Within r²SCAN, LaNi$_{4}$As$_{2}$ [R$\bar{3}$m] is found to have a DOS at the Fermi level of 0.59 per eV per atom.
Within r²SCAN, LT-TbTiGe is found to have a DOS at the Fermi level of 0.38 per eV per atom.
La$_{3}$Pd$_{3}$Si [C2/m] was studied in r²SCAN, where its DOS at the Fermi level equals 0.67 per eV per atom.
Sr$_{2}$Pd$_{4}$Ga$_{3}$Ge [P$\bar{4}$m2] was studied in r²SCAN, where its DOS at the Fermi level equals 0.45 per eV per atom.